Compound, System, Functional, Remark, Result
amorphous Ga-Zn-O with Ga:Zn = 1:1, "O atom (neighbours Ga at 1.88 Å (which has 4 O), Ga at 1.89 Å (4 O), Zn at 1.92 Å (4 O)), no defects, quench #6, broadening = 1 eV, energy calibrated to expt. ZnO peak", r²SCAN with a full core hole, not checked against measurements; a learned potential made the glass, cross section at the 1st of 3 maxima in the O K-edge NEXAFS spectrum 1.22 Mb; O K-edge XAS intensity at the top of peak 2 of 3 (as a cross section) 1.00 Mb; absolute height of the 3rd of 3 oxygen K-edge absorption peaks 0.61 Mb
"W(NtBu)2(NMe2)2 adsorbed on fluorinated rutile TiO2(110), with 5.2 terminal F and 5.2 bridging F per nm²", "molecular adsorbate, areal density 0.65 nm⁻²", rev-vdW-DF2//r²SCAN+rVV10, "not checked against measurements; its spin isn't that in which it was relaxed; the gap nearly closes, so it's sensitive to the cell and method; depends on the slab's thickness; the surface is metastable, as it has a lower form", "adsorption energy, negative when adsorption is favourable -1.14 eV"
"amorphous multicomponent oxide with In, Ga and Zn cations in a mole ratio of 2:3:1", "O atom (bonded to 1 In and 2 Ga; 1.50 Å from the defect) at interstitial H (charge -1; as a hydroxyl; nearest metals Ga at 2.3 Å, Ga at 2.4 Å, In at 2.7 Å, In at 2.8 Å and In at 3.0 Å)", r2SCAN, "such values missed their lab check; a learned potential made the glass; metals trap two of the electrons, and in HSE06 such forms are almost never as stable as charge +1; includes a lasting rearrangement of the glass", ¹⁷O C_Q 4.31 MHz; η (EFG) 0.61
amorphous In-Zn-O with In:Zn = 1:2, "O atom (neighbours Zn at 1.94 Å (which has 4 O), In at 2.06 Å (5 O), In at 2.10 Å (6 O)), no defects, quench #2, broadening = 1 eV, energy calibrated to expt. ZnO peak", LAK with a full core hole on r²SCAN geometries, such values missed their lab check; a learned potential made the glass, "O K-edge XANES onset energy at σ = 0.25 Mb 531.51 eV; E_centroid (O K-edge XAS, 528–548 eV) 538.22 eV; location of the 1st of 2 maxima in the O K-edge absorption cross-section 533.1 eV; O K-edge XAS peak position (peak 2 of 2) 537.0 eV"